First-principles data

[r2SCAN meta-GGA] hexagonal AlN (space group P6_3mc), (10-10) cleavage through a layer of substitutional Sn on Al sites, hexagonal wurtzite, tin sheet concentration 1.62 atoms per nm² or 1 for every 4 primitive 2D cells, uncharged cell, split between atomic planes spaced 1.79 Å, each surface exposing both Al and N: unrelaxed separation energy at an opening displacement of 0.25 Å = 0.515 J/m^2, unrelaxed separation energy at an opening displacement of 0.45 Å = 1.262 J/m^2, unrelaxed separation energy at an opening displacement of 0.65 Å = 2.029 J/m^2, unrelaxed separation energy at an opening displacement of 0.9 Å = 2.878 J/m^2, unrelaxed separation energy at an opening displacement of 1.4 Å = 4.052 J/m^2, unrelaxed separation energy at an opening displacement of 2.2 Å = 4.856 J/m^2
[rev-vdW-DF2] 6-atom niobium cluster on an unsupported MoS2 monolayer with one out of 16 upper-layer S atoms missing, most stable cluster geometry obtained, surface reaction not included (remark: the same calculation in r2SCAN+rVV10 missed its lab check; rests on an intact structure that is metastable against reacting with the surface): E_form per atom (vs. bulk metal) = 1.72 eV
[rev-vdW-DF2] subsurface interstitial H under the Si-terminated ZrSi2(021) surface, axes c < a < b, the most weakly bound atom of an adsorbed layer of 9.8 H atoms/nm² (6 per cell), with the others left on the surface, most stable site up to 2.58 Å deep: maximum host-atom displacement induced by all H atoms in the cell = 0.26 Å, substrate deformation energy per supercell caused by all its H atoms = 0.59 eV
[HSE06 hybrid DFT] near-interface O vacancy complexed with 2 H atoms at Al2O3/cation-terminated In0.5Ga0.5As(001), 0.1 Å below interface 1 on the In0.5Ga0.5As side, top Al2O3/cation-terminated In0.5Ga0.5As(001) interface (remark: one site in one model; a metastable level; this method missed its lab check): E_t − E_v (+1/0), In0.5Ga0.5As = 0.03 eV
[r2SCAN meta-GGA] bixbyite In2O3 (space group Ia-3), Hf on In's site next to a vacancy of O, on the In site with 6 O neighbours at a mean 2.19 Å, net spin 0 μB at charge +3 and 1 μB at charge +2 (remark: the pair isn't bound at some charges; this method missed its lab check): (2+/3+) thermodynamic transition level above the valence band edge = 1.49 eV, (2+/3+) thermodynamic transition level below the conduction band edge = 0.18 eV
[HSE06 hybrid DFT] substitutional Si on the C site near the SiO2/4H-SiC(1-100) interface, on the 4H-SiC side, 2.1 Å from interface 2, site with 4 Si nearest neighbors (remark: one site in one model; its depth differs with its charge): spin-only total magnetic moment of the supercell, charge state +2 = 0.00 μB, Si–C bond length, the shortest bond of the Si atom, in charge state +2 = 1.899 Å, q_IAO(Si), charge state +2 = 0.39 e
[HISS] O interstitial near the amorphous HfO2/amorphous InGa3Zn2O8 interface, 0.2 Å into amorphous InGa3Zn2O8 from interface 1, bonded to 1 Hf + 1 O + 1 Zn at charge 0 and to 1 Hf + 1 In + 1 Zn at charge -2 (remark: one site in one model; shallow levels aren't counted; includes a wider rearrangement of the stack; the defect moves or rebonds away from this site; its depth differs with its charge): thermodynamically stable charge state with E_F at the valence band maximum of amorphous InGa3Zn2O8 = 0.00 e, equilibrium defect charge in the n-type limit, E_F = E_C of amorphous InGa3Zn2O8 = -2 e
[PBEsol at r2SCAN's lattice] zinc-blende GaSb (space group F-43m), Si_{Sb}-Te_{Sb} pair, charge 0, Cs symmetry, local vibrational mode: the 3rd highest of 3: vibrational wavenumber in the harmonic approximation using a cell with 64 sites and a single k point = 329 1/cm
[r2SCAN on r2SCAN+rVV10 geometries] Cl-terminated Si(100)-(2×1) (one Cl per dimer atom), F atom (in F2S, which has no bond to the surface; bonded to S; one of 2 alike) of reacted SF4 (split into F2S (with no bond to the surface) and 2 × F (on Si)), coverage 0.85 × 10¹⁴ cm⁻² (remark: other products may be lower): Bader atomic charge q(F) in the electronic ground state = -0.66 e
[r2SCAN+rVV10] Pr-doped tetragonal (P42/nmc) ZrO2 with Pr on 18.8% of cation sites and compensating vacancies on 4.69% of O sites, fully relaxed Zr26Pr6O61 supercell, one special quasi-random structure (remark: the tetragonal cell is distorted, and is tetragonal only on average; nearer to cubic than to tetragonal): volume per cation = 35.08 Å³
[PBEsol on HSE06 geometries] wurtzite GaN (space group P6_3mc), Mn_{Ga}-O_{N} pair, charge +1, spin 2, about Cs symmetry, nucleus: Ga with 4 N at 1.93 to 1.95 Å, 3.23 Å from the atom with the most spin, mean of 2 alike: ⁶⁹Ga quadrupolar coupling constant C_Q = -3.88 MHz, spin density integrated over the atom's Voronoi cell = 0.017 electrons
[r2SCAN meta-GGA] a-In–Ga–Zn–O with cation ratio In:Ga:Zn = 10:1:1, O atom (bonded to 3 In and 1 Zn; 3.64 Å from the defect) at an O vacancy (charge +2; the missing O was bonded to 3 In; nearest metals In at 1.8 Å, In at 2.4 Å, In at 2.5 Å, In at 3.2 Å and In at 3.3 Å) (remark: such values missed their lab check; a learned potential made the glass): ¹⁷O C_Q = 3.36 MHz, EFG asymmetry parameter η = 0.64
[r2SCAN meta-GGA] Sb-doped Zn2SnO4 (P4122) with 3.12% of the Zn sites substituted (7.7×10²⁰ cm⁻³), r2SCAN cell dimensions of the dopant-free crystal, periodic neutral dopants on 4-coordinate sites with O ligands, local point group 2, spin-orbit effects excluded (remark: the same calculation in HSE06 missed its lab check): Drude effective mass in the c direction of the dopant-free host with the same number of electrons in rigid bands = 0.403 m_0, optical effective mass for E ⊥ c (pure host, rigid bands, equal electron count) = 0.397 m_0
[RPBE//rev-vdW-DF2] atomic H adsorbed on Rh(211) precovered with 10.1 H per nm², 1.78 nm² cell (remark: the same calculation in rev-vdW-DF2 missed its lab check on clean surfaces; the clean surface's cell may differ in width): adsorption energy penalty vs. the clean surface (positive = weaker binding) = 0.18 eV
[rev-vdW-DF2//r2SCAN+rVV10] SrF2(111) slab, reaction SrBr* + F* + SiBr4(g) → SrBr2* + SiFBr3(g) at a top Sr atom (originally bonded to 7 F), surface unit cell of 1.29 nm² (remark: not checked against measurements; a state may be metastable): reaction energy of the ligand's uptake = -0.54 eV
[harmonic transition-state theory on optB88-vdW//rev-vdW-DF2] NiCl2(ads) → NiCl(ads) + Cl(ads) on NiSi2(111) (Si termination, I precoverage 6.1 nm⁻²), 1.15 nm² surface supercell (remark: the same calculation in rev-vdW-DF2 missed its lab check on clean surfaces' barriers; an adsorbed state may be short-lived; further bonds break past the saddle): log10 k_b (s⁻¹ per site, unit coverages) at 300 °C = 9.1
[r2SCAN+rVV10//rev-vdW-DF2] SiCl2OH adsorbed on Si-terminated Mo3Si(110) precovered with 11.8 O per nm², 1.35 nm² cell (remark: the same calculation in rev-vdW-DF2 missed its lab check on clean surfaces; the surface itself rearranges; the layer rearranges into a lower form than its reference): formation energy ΔE_f with respect to gaseous H2O, SiH4, HCl and H2 = -3.22 eV, adsorption energy penalty vs. the clean surface (positive = weaker binding) = 0.57 eV
[RPBE//r2SCAN+rVV10] InN(0001) surface with spectator H adatoms away from the reaction site, reaction CH3* + H* → CH4(g) (recombinative desorption) at two neighbouring top atoms (In-CH3 and In-H), H-covered to 0.75 monolayer, 1.30 nm² periodic surface cell (remark: not checked against measurements; its electronic state is in doubt): energy of reaction to the adsorbed products (desorption not included) = 0.00 eV, energy cost of desorbing the gaseous product from the surface = -0.12 eV
[harmonic transition-state theory on r2SCAN+rVV10//rev-vdW-DF2] surface reaction HCOOH(ads) → COOH(ads) + H(ads) on Cp-covered Ru(10-15) (1.8 Cp nm⁻²), 1.69 nm² surface supercell (remark: the same calculation in rev-vdW-DF2 missed its lab check on clean surfaces' barriers; no saddle, as the path falls straight to the products): log10(k_f/s⁻¹) at 200 °C = 13.0, log10(k_f/s⁻¹) at 300 °C = 13.1, log10(k_f/s⁻¹) at 400 °C = 13.1, log10 k_b (s⁻¹ per site, unit coverages) at 300 °C = 4.2
[DFT-LDA] polar orthorhombic (Pca21) ZrO2 with Se on 3.12% of the anion sites, stress-free, Zr32O62Se2 cell, uniform polarization reversal through the tetragonal structure (remark: the same calculation in r2SCAN+rVV10 missed its lab check; the tetragonal structure is no minimum here, so the path may pass by others; real films switch at far lower fields): E_c,int from the path's maximum slope, forward direction = 13.9 MV/cm, intrinsic coercive field from max. dE/dP along the path, backward switching = 14.1 MV/cm
[transition-state theory on rev-vdW-DF2 on r2SCAN+rVV10 geometries] one Cl atom on free-standing monolayer h-BN with a four-atom hole (one B and its three neighbours) (remark: not checked against measurements; bonds of the sheet break open; only between two bound sites, not for getting free; leaving the opening costs more; rough, by a factor of ten or more; no tunnelling): decimal logarithm of the 25 °C crossing rate in s⁻¹ over the through-sheet barrier from the as-landed state = -2.2, decimal logarithm of the 400 °C crossing rate in s⁻¹ over the through-sheet barrier from the as-landed state = 5.7
[HSE06 on r2SCAN geometries] amorphous In-Ga oxide (In:Ga = 2:1), O atom (bonded to 2 In and 1 Ga; 3.05 Å from the defect) at an O vacancy holding two H (charge +2; as one H on metal and a hydroxyl; the missing O was bonded to 2 In and 2 Ga; nearest metals Ga at 1.9 Å, In at 2.2 Å, In at 2.3 Å, Ga at 3.3 Å and Ga at 3.5 Å) (remark: such values missed their lab check; a learned potential made the glass): ¹⁷O C_Q = -4.44 MHz
[RPBE//r2SCAN+rVV10] solid CuCl (space group F-43m), etch reaction CuCl(s) + CH3OH(g) → Cu(OCH3)(g) + HCl(g) (remark: only r2SCAN+rVV10 has a lab check's verdict): overall energy of reaction per atom etched = 2.58 eV
[ωB97M-V//ωB97X-D3(BJ)] post-reaction complex for the gas-phase ligand metathesis Mo(CH2CHCH2)4 + AlH3 → MoH(CH2CHCH2)3 + AlH2(CH2CHCH2), multiplicity = 1 (remark: not checked against measurements): enthalpy at 298 K with respect to the infinitely separated reactants = -140.6 kJ mol⁻¹
[HSE06 hybrid DFT] rutile SnO2 (space group P42/mnm), Mn on Sn's site, net spin 3 μB at charge 0 and 4 μB at charge -1 (remark: the carrier changes its orbital on the way; such barriers missed their lab check, and real ones can be far lower): classical activation energy for electron capture at charge 0, from the CC diagram = 0.09 eV, Marcus-theory energy barrier to electron capture, initial charge 0 = 0.08 eV, classical hole capture barrier at charge -1 from the configuration coordinate diagram = 0.47 eV, non-radiative hole-capture barrier by Marcus theory, starting from charge state -1 = 0.36 eV
[harmonic transition-state theory on RPBE//rev-vdW-DF2] decomposition of adsorbed CH3OH to adsorbed CH3 and adsorbed OH on Ir(211) with 12.8 preadsorbed F atoms per nm², 1.09 nm² surface supercell (remark: the barrier may be far too high, as the path may not begin at the reactant's lowest pose; any barrier to entering the layer is left out): log10 of the reactive sticking coefficient at 300 °C, neglecting site blocking by the layer = -15.1
[r2SCAN+rVV10] orthorhombic (Pca2_1) Hf0.5Zr0.5O2(001) ferroelectric capacitor with W(110) electrodes at zero bias, 8 cation planes thick, ordered alloy, bcc W strained to the oxide's in-plane lattice, abrupt single-domain model, P relative to fluorite (cubic), top W electrode with its interface plane replaced by Pt, P toward the top interface (remark: not checked against measurements; an electrode reconstructed): ΔSBH_n (top interface, relative to unmodified) = 1.11 eV
[RPBE on r2SCAN geometries] TaN (space group P-62m), Zn migration by the vacancy mechanism, on Ta's site, paired with a vacancy of Ta (remark: the same calculation in r2SCAN missed its lab check; may not be converged with the cell's size): diffusion activation energy at constant vacancy concentration = 3.83 eV
[r2SCAN+rVV10] hydroxylated α-cristobalite SiO2(101) with 4.9 single silanols per nm², reaction O-H* + O-SiCl3* → (O)2SiCl2* + HCl (later ligand exchange; following O-H* + SiCl4 → O-SiCl3* + HCl; the grafted Si is bonded to one O of the surface), surface cell area 1.63 nm² (remark: not checked against measurements): ΔE_rxn (separated products) = 0.29 eV, energy of reaction to the adsorbed products (desorption not included) = -0.06 eV, energy cost of desorbing the gaseous product from the surface = 0.35 eV
[r2SCAN meta-GGA] Y at the Cu(111)/Ru(0001) coincidence interface, 1 solute per 0.72 nm², 13:12 surface unit cell match, twist angle 16.1°, Ru strain -2.7% and -2.7% (remark: this method missed its lab check; an idealized interface, with no sites tried inside the Ru; the conductor would break within itself first): Rice-Wang embrittlement energy per solute atom, signed negative for embrittlers and positive for cohesion enhancers, solute ending up on the Cu fracture surface = -0.83 eV, solute-induced change in work of separation, with the solute on the Cu side after fracture = -0.18 J/m^2
[ωB97M-V/SMD//B3LYP-D4] fourth transition state in the aqueous cleavage of the Si-Si bond of SiH3-SiH3 (a cluster model of silicon) by F⁻, 4 further explicit waters, etchant at 1 mol/L, associative path; at this point: H transfer: intrinsic atomic orbital (IAO) charge on the Si center = 1.05 e, leaving Si atom charge (IAO) = -0.08 e
[harmonic transition-state theory on optB88-vdW//rev-vdW-DF2] loss of one F atom from adsorbed SiH2F2 to the surface, forming SiH2F* and F*, on Si-terminated Mo5Si3(110) (remark: the same calculation in rev-vdW-DF2 missed its lab check on barriers; it probably has a faster way to split): log10(k_f/s⁻¹) at 200 °C = -2.1, log10(k_f/s⁻¹) at 300 °C = 0.5, log10(k_f/s⁻¹) at 400 °C = 2.3, log10 k_b (s⁻¹ per site, unit coverages) at 300 °C = -0.2, log10 of the reaction probability per incident gas molecule at 300 °C = -6.9